Calculated properties

| Formula | System | Theory | Remark | Result |
|---|---|---|---|---|
| a-SiO2 (4.1 OH/nm²) | reaction [C8H10O2Si]H* + RuO4 → [C8H10O2Si]ORuO2(OH)* at a full inhibitor layer of trimethoxy(phenyl)silane (bound by SiPh(OMe)3 + H* → SiC8H11O2* + CH4O; 2.1 per nm²), less one molecule per cell,, 1.45 nm² of surface per supercell | optB88-vdW//r2SCAN+rVV10 | not checked against measurements; one patch of a glass that a learned potential made; the reference layer relaxed to a lower form; the slab has a lower form | E(adsorbed products) − E(separated reactants) -1.42 eV |
| gaseous SiH3OCH(CH3)2 | 10 Pa in 100 Pa N2 | unimolecular rate theory on PBE0-D3(BJ) | the same calculation in ωB97M-V missed its lab check on main-group rates | log10 of the total unimolecular decomposition rate constant in s⁻¹ at 100 °C, one-step channels -20.6; log10 of the total unimolecular decomposition rate constant in s⁻¹ at 200 °C, one-step channels -13.4; log10 of the total unimolecular decomposition rate constant in s⁻¹ at 300 °C, one-step channels -8.7; log10 of the total unimolecular decomposition rate constant in s⁻¹ at 400 °C, one-step channels -5.3; temperature giving a total first-order rate constant of 0.01 s⁻¹ for one-step unimolecular decomposition 535 °C |
| monoclinic HfO2 | S substitutional on O, charge -1, spin 1/2, on the O site with 3 Hf at a mean 2.08 Å, about C1 symmetry, nucleus: O with 3 Hf at 2.02 to 2.15 Å, 2.15 Å from the atom with the most spin | DD-PBE0 on HSE06 geometries | - | ¹⁷O Fermi contact term -2.55 MHz; ¹⁷O anisotropic hfi parameter (A∥ − a)/2 -2.39 MHz; C_Q(¹⁷O) 1.61 MHz; Voronoi spin population of the atom 0.053 electrons |
| single Au adatom on free-standing pristine monolayer 1H-WSe2 under 2% biaxial tensile strain | - | HSE06+rVV10 on r2SCAN+rVV10 geometries | the same calculation in r2SCAN+rVV10 missed its lab check | E_ads at the most favorable site, referenced to the isolated atom, positive for binding 0.82 eV; penetration transition-state energy vs. free atom 1.84 eV |